We ran HSE06+D3 on BrHoSe [Pmmn] and found that its cell volume per atom is 28.9 Å³ per atom.
When NbPd6Zn [P4/mmm] is calculated with r2SCAN, the cell volume per atom is 14.9 Å³ per atom.
We ran r2SCAN on Cu24NiS32Sn4W3 [I-42m] and found that its cell volume per atom is 18.6 Å³ per atom.
When CuK2NbSe4 [Fddd] is calculated with r2SCAN, the cell volume per atom is 29.5 Å³ per atom.